According to r2SCAN, Lu2Ti2O5Se2 (I4/mmm) has a n(O 2p) per atom summed over filled states of 4.9, a normalized first moment of the occupied O 2p projected density of states about the VBM of -4.84 eV, a n(Se 4p) per atom summed over filled states of 4.6 and a normalized first moment of the occupied Se 4p projected density of states about the VBM of -1.81 eV. According to r2SCAN, Zr₂Ti (Cmcm, No. 63) has a n(Zr 4d) per atom summed over filled states of 3.2, a zirconium 4d band centre (filled states only, Fermi level at zero) of -1.59 eV, a n(Ti 3d) per atom summed over filled states of 2.8 and a titanium 3d band centre (filled states only, Fermi level at zero) of -1.26 eV. According to r2SCAN, La6Au5Zn (Immm) has a n(La 5d) per atom summed over filled states of 2.3, a lanthanum 5d band centre (filled states only, Fermi level at zero) of -2.26 eV, a n(La 4f) per atom summed over filled states of 0.2, a lanthanum 4f band centre (filled states only, Fermi level at zero) of -1.90 eV, a n(Au 5d) per atom summed over filled states of 9.5 and a gold 5d band centre (filled states only, Fermi level at zero) of -4.88 eV. At the r²SCAN+rVV10 level, CeAg₂Cl₈ (C2/c, No. 15) shows a n(Ag 4d) per atom summed over filled states of 9.9, a normalized first moment of the occupied Ag 4d projected density of states about the VBM of -2.34 eV, a n(Ce 5d) per atom summed over filled states of 2.0, a n(Ce 4f) per atom summed over filled states of 1.0, a normalized first moment of the occupied Ce 4f projected density of states about the VBM of -1.80 eV and a n(Cl 3p) per atom summed over filled states of 5.3. According to r²SCAN+rVV10, Rb₂GeAs₂ (Ibam, No. 72) has a n(Rb 4p) per atom summed over filled states of 6.0, a normalized first moment of the occupied Rb 4p projected density of states about the VBM of -11.95 eV, a n(Ge 4s) per atom summed over filled states of 1.3, a normalized first moment of the occupied Ge 4s projected density of states about the VBM of -9.06 eV, a n(Ge 4p) per atom summed over filled states of 2.5 and a n(As 4s) per atom summed over filled states of 1.7. According to r2SCAN, YAu2Al3 (P6/mmm) has a n(Y 4d) per atom summed over filled states of 2.1, an yttrium 4d band centre (filled states only, Fermi level at zero) of -2.75 eV, a n(Au 5d) per atom summed over filled states of 9.6, a gold 5d band centre (filled states only, Fermi level at zero) of -6.17 eV, a n(Al 3p) per atom summed over filled states of 2.5 and an aluminum 3p band centre (filled states only, Fermi level at zero) of -4.14 eV. At the r²SCAN+rVV10 level, C₁₆H₁₄N₄O₂S (P-1, No. 2) shows a n(C 2p) per atom summed over filled states of 2.8, a normalized first moment of the occupied C 2p projected density of states about the VBM of -5.07 eV, a n(H 1s) per atom summed over filled states of 0.7, a normalized first moment of the occupied H 1s projected density of states about the VBM of -5.70 eV, a n(O 2p) per atom summed over filled states of 4.8 and a normalized first moment of the occupied O 2p projected density of states about the VBM of -4.39 eV. According to r2SCAN, Mg₄Ag₃In₂ (C2/m, No. 12) has a n(Ag 4d) per atom summed over filled states of 9.8, a silver 4d band centre (filled states only, Fermi level at zero) of -5.31 eV, a n(In 5s) per atom summed over filled states of 1.6, an indium 5s band centre (filled states only, Fermi level at zero) of -5.82 eV, a n(In 5p) per atom summed over filled states of 3.4 and an indium 5p band centre (filled states only, Fermi level at zero) of -2.79 eV. According to r²SCAN+rVV10, EuSn₂Br₆ (R-3m, No. 166) has a n(Eu 5d) per atom summed over filled states of 1.2, a n(Eu 4f) per atom summed over filled states of 6.9, a europium 4f band centre (filled states only, Fermi level at zero) of -0.14 eV, a n(Sn 5s) per atom summed over filled states of 2.0, a tin 5s band centre (filled states only, Fermi level at zero) of -7.10 eV and a n(Sn 5p) per atom summed over filled states of 1.4. At the r2SCAN level, Ba3YPd2O9 (P-3m1) shows a n(Ba 5p) per atom summed over filled states of 5.9, a barium 5p band centre (filled states only, Fermi level at zero) of -10.58 eV, a n(Y 4d) per atom summed over filled states of 1.4, an yttrium 4d band centre (filled states only, Fermi level at zero) of -2.91 eV, a n(Pd 4d) per atom summed over filled states of 7.7 and a palladium 4d band centre (filled states only, Fermi level at zero) of -4.15 eV. At the r2SCAN level, CaCoZn₁₁ (C2/m, No. 12) shows a n(Co 3d) per atom summed over filled states of 8.1, a cobalt 3d band centre (filled states only, Fermi level at zero) of -1.83 eV, a n(Zn 3d) per atom summed over filled states of 10 and a zinc 3d band centre (filled states only, Fermi level at zero) of -7.72 eV. According to r2SCAN, Ba₆Ag₅In (Immm, No. 71) has a n(In 5p) per atom summed over filled states of 3.2 and an indium 5p band centre (filled states only, Fermi level at zero) of -0.84 eV.